Simulation summary

Compound, Symmetry, System, Method, Remark, Average volume per atom [Å³ per atom]
CuGaSiO4, Cc, under biaxial strain of -1% in the (001) plane, SevenNet-l3i5 (machine-learned potential), doubtful: it relaxed to a cell whose proportions differ from the given one's by over 8%, 11.6
ZrHf2NbN4, Cmmm, +2.4% uniaxial strain parallel to [010], MACE-MPA-0 (machine-learned potential), -, 11.8